Fe4Ni15Cu (P4/mmm) was studied in DFT (r2SCAN), where its shortest Fe–Ni distance equals 2.45 angstrom, its shortest Ni–Cu distance equals 2.48 angstrom and its distance between nearest nickel atoms equals 2.48 angstrom. Within hybrid DFT (HSE06), Rb3U2PuTe6 (C2/m) is found to have a calculated Eg^dir of 1.41 eV. rhombohedral Sc4RhCu2Ag (R-3m) was studied in DFT (r2SCAN), where its lightness (L*) equals 69, its CIE 1976 a* coordinate equals 9, its b* value equals 10 and its CIELAB chroma C* equals 14. monoclinic Ag5Br5F2 (C2/m) was studied in DFT (r2SCAN), where its volume equals 22.9 Å^3/atom. orthorhombic Zr3Ni6Si5 (Pmmn) was studied in DFT (r2SCAN), where its plasma energy ħω_p equals 2.24 eV, its root mean square (RMS) electron velocity on the Fermi surface equals 2.34 ×10⁵ m/s, its product of electrical resistivity ρ and carrier mean free path λ equals 25.3 ×10⁻¹⁶ Ω m², its lowest free-carrier plasma energy equals 1.49 eV, its maximum Drude plasma frequency equals 3.07 eV and its resistivity × MFP along the best axis equals 14.4 ×10⁻¹⁶ Ω m². monoclinic Tl3Pu2ZrS6 (C2/m) was studied in r2SCAN+rVV10, where its Fermi-level DOS including spin-orbit effects equals 0.45 per eV per atom. Within DFT (r2SCAN), monoclinic Ni3Te4 (C2/m) is found to have a lightness (L*) of 82, a CIE 1976 a* coordinate of 1, a b* value of 14 and a CIELAB chroma C* of 14. orthorhombic La3InTe6 (Cmc2_1) was studied in r2SCAN+rVV10, where its calculated SOC-corrected minimum direct gap equals 1.18 eV. Within DFT (r2SCAN), tetragonal RhPdAl2 (P4/mmm) is found to have a spectral extent of optical hyperbolicity of 0.00 eV and an average interband ε₂ between 800 and 2500 nm of 21. triclinic NH4InCl3 (P1) was studied in r2SCAN+rVV10, where its occupation n_2p per N atom equals 4.2, its N 2p-band center vs. VBM (occupied states) equals -8.58 eV, its occupation n_1s per H atom equals 0.5, its H 1s-band center vs. VBM (occupied states) equals -8.58 eV, its occupation n_5s per In atom equals 1.4 and its In 5s-band center vs. VBM (occupied states) equals -3.04 eV. Within hybrid DFT (HSE06), rhombohedral ZnMn4F10 (R-3m) is found to have a calculated Eg^dir of 4.91 eV. Within DFT (r2SCAN), orthorhombic MgIn2 (Cmcm) is found to have a volume of 24.4 Å^3/atom. Within r2SCAN+rVV10 shifted to the HSE06 gap, orthorhombic Ni(IO3)2·2H2O (Pbca) is found to have an index of refraction along a at a wavelength of 589 nm of 1.85, a n (E ∥ b, λ = 589 nm) of 1.92 and a c-axis refractive index at 589 nm of 1.93. monoclinic NaSr2LaSe4 (P2/m) was studied in hybrid DFT (HSE06), where its calculated Eg^dir equals 2.24 eV, its calculated band gap in the presence of spin-orbit coupling equals 2.11 eV and its calculated SOC-corrected minimum direct gap equals 2.11 eV. Within DFT (r2SCAN), rhombohedral Mg3HfFe8 (R3m) is found to have a plasma energy ħω_p of 3.74 eV, a root mean square (RMS) electron velocity on the Fermi surface of 3.31 ×10⁵ m/s, a product of electrical resistivity ρ and carrier mean free path λ of 16.2 ×10⁻¹⁶ Ω m², a lowest free-carrier plasma energy of 3.59 eV, a maximum Drude plasma frequency of 3.82 eV and a resistivity × MFP along the best axis of 16.1 ×10⁻¹⁶ Ω m². Within r2SCAN+rVV10, tetragonal RbScSe4 (P4/nbm) is found to have a Rb-site Vzz of -4.29 ×10²¹ V/m², a ηQ(Rb) of 0.00, a modulus of the rubidium nuclear quadrupole coupling e²Qq/h of 13.9 MHz, a highest NQR transition frequency for Rb of 6.93 MHz, a Sc-site Vzz of 1.23 ×10²¹ V/m² and a ηQ(Sc) of 0.00. Within r2SCAN+U, rhombohedral KFe3(SeO4)2(OH)6 (R-3m) is found to have a stiffness matrix element C11 of 141 GPa, a stiffness matrix element C12 of 42.0 GPa, a stiffness matrix element C13 of 26.4 GPa, a stiffness matrix element C33 of 60.4 GPa, a stiffness matrix element C44 of 33.7 GPa and a stiffness matrix element C14 of -0.9 GPa. monoclinic Li4CrReO6 (C2) was studied in r2SCAN+U shifted to the HSE06 gap, where its refractive index n (λ → ∞) equals 2.16, its high-frequency dielectric constant ε∞ equals 4.68, its 589 nm refractive index equals 1.73, its zero-frequency electronic birefringence Δn(0) equals 0.226, its birefringence Δn at 589 nm equals 1.131 and its optical absorption edge at 1 μm⁻¹ (direct transitions only) equals 1.78 eV. Within DFT (r2SCAN), orthorhombic SrPd6Pt6 (Immm) is found to have a Fermi-level DOS including spin-orbit effects of 1.07 per eV per atom. rhombohedral Ag3Hf3S8 (R-3m) was studied in DFT (r2SCAN), where its Fermi-level DOS including spin-orbit effects equals 0.39 per eV per atom. cubic Cs2WI6 (Fm-3m) was studied in hybrid DFT (HSE06), where its calculated Eg^dir equals 1.16 eV. Within r2SCAN+rVV10, Nb2NiTe2Se4 (C2/m) is found to have an ε′(633 nm) of 9.2 and a dielectric loss factor ε″ at 633 nm wavelength of 11. cubic MgHfPtCu (F-43m) was studied in DFT (r2SCAN), where its electronic DOS at the Fermi energy equals 0.52 per eV per atom. triclinic C12H12Cl2N2O3 (P-1) was studied in r2SCAN+rVV10 shifted to the HSE06 gap, where its n(589 nm) at 48° from the b axis equals 1.54, its refractive index at 589 nm for light polarized at 40° to a equals 1.81 and its index of refraction at 589 nm for light polarized 20° from the c-axis equals 2.46.